First-principles data

Q: What does r2SCAN meta-GGA give for Ta2P (P-62m)?
A: The heat of formation is -0.67 eV/atom.

Task: estimate the r2SCAN meta-GGA result for CaInGeH (P3m1).
Answer: heat of formation -0.40 eV/atom

Task: estimate the DFT (PBEsol) result for Pb2Be4S3Se3 (P3m1).
Answer: heat of formation -0.60 eV/atom

Task: estimate the vdW-DF result for Cu5SnSi (P4/mmm).
Answer: heat of formation 0.11 eV/atom

Q: What does r²SCAN-L give for Hf2InB2 (Cmmm)?
A: The heat of formation is -0.60 eV/atom.

Q: What does r²SCAN+D3(BJ) give for CdSbI (P2_1/m)?
A: The heat of formation is -0.47 eV/atom.

Task: estimate the DFT (PBEsol) result for BaScSiF (P4/nmm).
Answer: heat of formation -1.76 eV/atom

Task: estimate the mBEEF result for Mg3Rh3Ge (R-3m).
Answer: heat of formation -0.65 eV/atom

Task: estimate the PET-MAD-S 1.6+D3(BJ) (machine-learned potential) result for PN2Cl5 (P1).
Answer: heat of formation -0.60 eV/atom

Q: What does HSE06 hybrid DFT give for Ba3MoO6 (R-3)?
A: The heat of formation is -2.56 eV/atom.

Task: estimate the DFT (PBEsol) result for FeScF6 (R-3).
Answer: heat of formation -3.04 eV/atom

Q: What does PET-OMat-S (machine-learned potential) give for Sc2Au3Zn (P-3m1)?
A: The heat of formation is -0.70 eV/atom.

Task: estimate the WC result for ScCu5 (F-43m) (remark: doubtful: it includes the strain energy of another functional's geometry).
Answer: heat of formation -0.17 eV/atom

Task: estimate the optB88-vdW result for ScLa2 (C2/c) (remark: doubtful: it includes the strain energy of another functional's geometry).
Answer: heat of formation 0.11 eV/atom

Q: What does DFT-LDA give for Ag2Cu2InSn (I4mm) (remark: doubtful: it includes the strain energy of another functional's geometry)?
A: The heat of formation is 0.05 eV/atom.

Task: estimate the DFT (PBEsol) result for Ir3Pd3Ge2Si (P-6).
Answer: heat of formation -0.36 eV/atom

Q: What does r2SCAN meta-GGA give for SmLa2O4Br (P4/mmm)?
A: The heat of formation is -3.41 eV/atom.

Q: What does DFT (PBEsol) give for SrZnAgSn2 (I-4m2)?
A: The heat of formation is -0.38 eV/atom.

Q: What does PET-MAD-S 1.6 (machine-learned potential) give for Mo2RhPt (Pmmm)?
A: The heat of formation is -0.23 eV/atom.

Task: estimate the r²SCAN-L result for BaAuAs (P-6m2).
Answer: heat of formation -1.01 eV/atom

Q: What does DFT-LDA give for TaMoAs2 (Imm2)?
A: The heat of formation is -0.45 eV/atom.

Q: What does PET-OMat-S (machine-learned potential) give for LaTiNiAs2 (I-4m2)?
A: The heat of formation is -0.93 eV/atom.

Task: estimate the r²SCAN+D3(BJ) result for HfTaNbSi6 (P2).
Answer: heat of formation -0.55 eV/atom

Task: estimate the DFT (PBEsol) result for ReGa (P2_13).
Answer: heat of formation 0.15 eV/atom

Task: estimate the rVV10 result for NaCd2GaSe3S (Cm) (remark: doubtful: it includes the strain energy of another functional's geometry).
Answer: heat of formation -0.75 eV/atom

Task: estimate the DFT (PBEsol) result for InZnGa6 (P4/mmm).
Answer: heat of formation 0.05 eV/atom

Q: What does SCAN give for K2Na2GeO4 (C2/m) (remark: doubtful: it includes the strain energy of another functional's geometry)?
A: The heat of formation is -1.54 eV/atom.

Task: estimate the r2SCAN meta-GGA result for BaRaCaWO6 (F-43m).
Answer: heat of formation -3.04 eV/atom

Task: estimate the PET-MAD-S 1.6 (machine-learned potential) result for LaPt4Ag (F-43m).
Answer: heat of formation -0.79 eV/atom

Q: What does rSCAN give for Ca2AgAu (Amm2)?
A: The heat of formation is -0.58 eV/atom.

Task: estimate the HSE06 hybrid DFT result for Zn4S3Se (I4/mmm).
Answer: heat of formation -0.61 eV/atom

Task: estimate the HSE06 hybrid DFT result for HfTa3C4 (Pm-3m) (remark: doubtful: it includes the strain energy of another functional's geometry).
Answer: heat of formation -0.83 eV/atom